## In2Te3 (Cmc2_1), -0.5% biaxial strain in the (001) plane
BEEF-vdW results
calculated minimum vertical band gap: 0.287 eV
lab value: unstrained In2Te3 (F-43m): smallest direct gap 1.14 eV (298 K)

## V5W2Cr (I4/mmm)
SevenNet-0 (machine-learned potential) results
formation energy: -0.2 eV atom⁻¹

## Mn2Ga2Si (P-3m1), -3% biaxial strain in the (0001) plane
r2SCAN results
remark: doubtful
E_strain: 24.31 meV/atom
average in-plane stress (tensile positive): -9.412 GPa

## CdAlF5 (Immm)
HSE06 results
calculated minimum vertical band gap: 7.208 eV
median photon energy hν for optical transitions: 18.01 eV

## ordered Mg0.25Zn0.75Se0.75Te0.25 (Imm2)
PBEsol results
reciprocal of the direction-averaged inverse hole effective mass: 0.265 m_e

## TiPtGe (P-43m)
r2SCAN+rVV10 results
N(E) within ~0.4 eV of E_F: 0.503 states/eV per atom

## ordered Cd0.25Hg0.75S (Fmm2)
PBEsol results
V/N: 25 Å³ per atom

## Pd2CuSn (Pmma)
PET-MAD-S 1.6 (machine-learned potential) results
formation energy: -0.3 eV atom⁻¹

## Ru3Ir2Co2 (R-3m)
r2SCAN results
net spin moment: 0.6 μB/atom

## ScSiTe3 (P-31m)
PET-OMAD-S+D3(BJ) (machine-learned potential) results
remark: without LO-TO splitting
maximum zone-center phonon frequency (no LO-TO splitting): 504 1/cm

## VTe2 (P6_3mc)
r2SCAN+rVV10 results
net spin moment: 0.4 μB/atom

## ordered Mg0.25Cd0.75Se (P-4m2)
HSE06 results
calculated minimum vertical band gap: 1.913 eV

## KNiO6I (P312)
RS-DDH results
calculated minimum vertical band gap: 3.586 eV
median photon energy hν for optical transitions: 6.934 eV

## FeNi7B4 (Cmm2)
HSE06 results
remark: doubtful
V/N: 9 Å³ per atom

## Cd5Hg2Te7 (R3m), +3% biaxial strain in the (0001) plane
r2SCAN results
calculated VBM–CBM gap: 0.3 eV

## C2H9N4O4Bi (Cc)
r2SCAN+D3(BJ) results
CBM effective mass: 1.95 m_e

## RhTeCl (C2/m), +1.2% shear strain between [001] and [010]
rev-vdW-DF2 results
reciprocal of the direction-averaged inverse hole effective mass: 1.012 m_e
E_strain: 0.316 meV/atom
shear stress: 0.369 GPa

## C4H12I4N2 (P-1), at 1.5 GPa
BLYP results
calculated minimum vertical band gap: 1.927 eV

## AuZrP2 (P4/nmm)
MS-B86bl results
V/N: 17 Å³ per atom

## MgScRhPt (P-42m)
MACE-MPA-0 (machine-learned potential) results
V/N: 16 Å³ per atom

## Au2Te2Se (C2/m)
WC results
remark: doubtful: the cells may differ in a second way, such as a distortion that only some of them made, so their differences needn't come from the stated change
N(E) within ~0.2 eV of E_F: 0.498 states/eV per atom

## Ca2Ti2SnO8 (C2/m), +1.5% uniaxial strain along [001]
HSE06 results
calculated VBM–CBM gap: 4.7 eV

## CuZrN2 (P3m1)
HSE06 results
calculated VBM–CBM gap: 0.0 eV

## Rb2Sc2Bi2S (I4/mmm)
PET-OMat-S (machine-learned potential) results
lowest optical-branch frequency at the BZ center (negative for an imaginary mode): 46.02 1/cm